r²SCAN gives Mo3NiRh4 in I4/mmm (remark: metallic, and in good metals electrons carry most of the heat) a ratio of bulk to shear moduli (K/G) of 2.15, a longitudinal sound velocity of 6.35 km s⁻¹, a S-wave velocity VS of 3.40 km s⁻¹, a Debye sound velocity vD of 3.80 km s⁻¹, a θD of 471 K and a minimum lattice thermal conductivity κ_min of 1.3 W m⁻¹ K⁻¹.

r²SCAN predicts that tetragonal AsSeY₂ in I4₁/amd (remark: metallic, and in good metals electrons carry most of the heat) has a ratio of bulk to shear moduli (K/G) of 1.53, a longitudinal sound velocity of 5.21 km s⁻¹, a S-wave velocity VS of 3.08 km s⁻¹, a Debye sound velocity vD of 3.41 km s⁻¹, a θD of 351 K and a minimum lattice thermal conductivity κ_min of 0.75 W m⁻¹ K⁻¹.

r²SCAN predicts that hexagonal La₂Mg₆Y in P6/mmm (remark: metallic, and in good metals electrons carry most of the heat) has a ratio of bulk to shear moduli (K/G) of 1.49, a longitudinal sound velocity of 4.49 km s⁻¹, a S-wave velocity VS of 2.67 km s⁻¹, a Debye sound velocity vD of 2.96 km s⁻¹, a θD of 291 K and a minimum lattice thermal conductivity κ_min of 0.60 W m⁻¹ K⁻¹.

r²SCAN gives monoclinic Cr₈MoV₂ in C2/m (remark: metallic, and in good metals electrons carry most of the heat) a ratio of bulk to shear moduli (K/G) of 1.23, a longitudinal sound velocity of 5.95 km s⁻¹, a S-wave velocity VS of 3.72 km s⁻¹, a Debye sound velocity vD of 4.10 km s⁻¹, a θD of 516 K and a minimum lattice thermal conductivity κ_min of 1.3 W m⁻¹ K⁻¹.

r²SCAN gives SrCo2In9 in P6/mmm (remark: metallic, and in good metals electrons carry most of the heat) a ratio of bulk to shear moduli (K/G) of 1.94, a longitudinal sound velocity of 3.82 km s⁻¹, a S-wave velocity VS of 2.11 km s⁻¹, a Debye sound velocity vD of 2.35 km s⁻¹, a θD of 246 K and a minimum lattice thermal conductivity κ_min of 0.55 W m⁻¹ K⁻¹.

r²SCAN gives tetragonal Ga₄IrLa₂Rh₃ in P4̄m2 (remark: metallic, and in good metals electrons carry most of the heat) a ratio of bulk to shear moduli (K/G) of 2.27, a longitudinal sound velocity of 4.40 km s⁻¹, a S-wave velocity VS of 2.32 km s⁻¹, a Debye sound velocity vD of 2.60 km s⁻¹, a θD of 291 K and a minimum lattice thermal conductivity κ_min of 0.71 W m⁻¹ K⁻¹.

r2SCAN+rVV10 gives monoclinic Al₂I₂La₃ in C2/m (remark: metallic, and in good metals electrons carry most of the heat) a ratio of bulk to shear moduli (K/G) of 1.75, a longitudinal sound velocity of 3.69 km s⁻¹, a S-wave velocity VS of 2.10 km s⁻¹, a Debye sound velocity vD of 2.34 km s⁻¹, a θD of 218 K and a minimum lattice thermal conductivity κ_min of 0.43 W m⁻¹ K⁻¹.

r²SCAN gives rhombohedral BaMg₁₇Y in R3m (remark: metallic, and in good metals electrons carry most of the heat) a ratio of bulk to shear moduli (K/G) of 1.41, a longitudinal sound velocity of 5.67 km s⁻¹, a S-wave velocity VS of 3.42 km s⁻¹, a Debye sound velocity vD of 3.78 km s⁻¹, a θD of 384 K and a minimum lattice thermal conductivity κ_min of 0.81 W m⁻¹ K⁻¹.